[PBEsol, fully quasi-harmonic] tetragonal PaRe₂ [I4₁/amd]: fully quasi-harmonic average linear thermal expansivity at 300 K using the PBEsol functional = 4.8 ×10⁻⁶ K⁻¹
[PBEsol] orthorhombic N₃TaTi₂ [Immm]: fully quasi-harmonic average linear thermal expansivity at 300 K using the PBEsol functional = 8.0 ×10⁻⁶ K⁻¹, degree of compensation of positive thermal expansion by NTE modes at T = 300 K, calculated with PBEsol = 0.0 %
[PBEsol] tetragonal Hg₄Pd₂PrTl₃ [I-4m2]: fully quasi-harmonic average linear thermal expansivity at 300 K using the PBEsol functional = 21.9 ×10⁻⁶ K⁻¹, PBEsol share of the thermal expansion from γ > 0 modes offset by γ < 0 modes at 300 K = 0.0 %
[PBEsol] hexagonal HHgRhSr [P-6m2]: fully quasi-harmonic average linear thermal expansivity at 300 K using the PBEsol functional = 12.0 ×10⁻⁶ K⁻¹, degree of compensation of positive thermal expansion by NTE modes at T = 300 K, calculated with PBEsol = 7 %
[PBEsol, fully quasi-harmonic] rhombohedral HgPd₃Se₂Tl [R-3m]: fully quasi-harmonic average linear thermal expansivity at 300 K using the PBEsol functional = 19.0 ×10⁻⁶ K⁻¹
[PBEsol] monoclinic Ni₃P₁₀Si₇ [C2]: fully quasi-harmonic average linear thermal expansivity at 300 K using the PBEsol functional = 3.4 ×10⁻⁶ K⁻¹, degree of compensation of positive thermal expansion by NTE modes at T = 300 K, calculated with PBEsol = 39 %
[PBEsol, fully quasi-harmonic] rhombohedral Al₂BC [R-3m]: fully quasi-harmonic average linear thermal expansivity at 300 K using the PBEsol functional = 17.0 ×10⁻⁶ K⁻¹
[PBEsol, fully quasi-harmonic] cubic CInSm₃ [Pm-3m]: fully quasi-harmonic average linear thermal expansivity at 300 K using the PBEsol functional = 8.7 ×10⁻⁶ K⁻¹